formula; system; theory; remark; ¹⁷O quadrupole coupling C_Q (eQV_zz/h) [MHz]; asymmetry parameter η of the electric field gradient tensor
amorphous InGaZnO₄ quenched at 270 K/ps; "O atom (bonded to 1 In and 2 Ga; 1.66 Å from the defect) at interstitial H (charge +1; as a hydroxyl; nearest metals Zn at 2.3 Å, Zn at 2.4 Å, Ga at 2.5 Å, Ga at 2.8 Å and In at 3.2 Å)"; r²SCAN; "such values missed their lab check; a learned potential made the glass"; 5.12; 0.30